CH₃C(CH₂)NH₂* on Rh(111) | rev-vdW-DF2 | minimum adsorbate–surface C–Rh distance 2.14 Å | minimum adsorbate–surface N–Rh distance 2.14 Å | d_max(C-C) within the adsorbate 1.51 Å | C–N bond length in the adsorbate 1.46 Å